Simulation summary

## BaAg₃Pb (I4mm)
DFT-PBEsol results
cell parameter a: 5.044 angstrom
lattice constant c: 10.22 angstrom
density: 8.531 g/cm^3
average nearest-neighbor distance: 2.922 angstrom

## Sc₃Se₂S (Immm), [001] axis strained uniaxially by +1%
DFT-r2SCAN results
cell parameter a: 3.785 angstrom
lattice parameter b: 5.334 angstrom
lattice constant c: 11.65 angstrom
density: 4.588 g/cm^3
average nearest-neighbor distance: 2.608 angstrom
min. Se–1NN distance: 2.685 angstrom

## HfPdCuIn (F4̄3m)
DFT-r2SCAN results
cell parameter a: 6.457 angstrom
density: 11.43 g/cm^3
average nearest-neighbor distance: 2.796 angstrom
min. In–1NN distance: 2.796 angstrom
longest In bond length in the first coordination shell: 2.796 angstrom

## CaBr₂ (Fm3̄m)
DFT-r2SCAN results
cell parameter a: 7.130 angstrom
density: 3.662 g/cm^3
average nearest-neighbor distance: 3.088 angstrom
average distance d_avg from Br to the 4 nearest atoms: 3.088 angstrom
experiment: CaBr2 (rhombic, Pnnm): density = 3.38 g/cm³